First-principles data

Crystal & Space group & Case & Theory & Remark & Result \\
\hline
Ga₂AlB₂Sb₅ & R3m & - & PET-MAD-S 1.6 (machine-learned potential) & without LO-TO splitting & maximum zone-center phonon frequency (no LO-TO splitting) 585 cm^-1 \\
Hf5C4O & R-3m & -3% uniaxial strain along [11-20], other dimensions held & HSE06 & - & calculated E_g 0.0 eV \\